Crystal & Space group & System & Functional & Substitution energy [eV] \\
\hline
hexagonal Y5Sb3 & P63/mcm, hexagonal & lutetium atom occupying an yttrium lattice site (15-fold site), 1/20 substitution & GGA-PBEsol & 0.36 \\
tetragonal yttrium tetraboride & P4/mbm, tetragonal & strontium atom occupying an yttrium lattice site, 1/8 substitution & PET-OMat-S (machine-learned potential) & 1.46 \\
orthorhombic Ga3AlP2As2 & Amm2, orthorhombic & silicon atom occupying an arsenic lattice site, 1/8 substitution & PET-OMAD-S (machine-learned potential) & 1.40 \\
monoclinic NaBaScSi2O7 & P21/m, monoclinic & nitrogen atom occupying an oxygen lattice site (site 1 of 5), 1/14 substitution & r2SCAN meta-GGA & 5.03 \\